Computed values

Q: What does HSE give for TaTiO4 (I4_1md)?
A: The calculated band gap is 1.84 eV.